Simulation summary

ScInGa2O6 (Cm, #8) by GGA-PBE (remark: doubtful: it includes the strain energy of another functional's geometry) -> mixing energy relative to InGaO3 and ScGaO3 in the Cm structure 7.206 meV per atom